Calculated properties

Compound & Space group & Functional & Result \\
\hline
LiZr8CoPd8Pb8 & No. 216 & r2SCAN meta-GGA & ρ 10.06 g cm⁻³; energy of cohesion 4.66 eV atom⁻¹; total DOS at the Fermi energy 0.233 per eV per atom \\
LiGdHfO4 & No. 57 & r2SCAN meta-GGA & largest atomic magnetic moment 6.82 μ_B; magnetic polarization J 0.00 T; energy of the lowest non-ferromagnetic order relative to the ferromagnetic state -2 meV per magnetic atom \\
Hf6Ge & C2/m & r2SCAN meta-GGA & formation enthalpy -0.3 eV atom⁻¹ \\
Ta2O5(CO2) & No. 2 & r2SCAN+rVV10 & mean atomic volume 14 Å³ per atom \\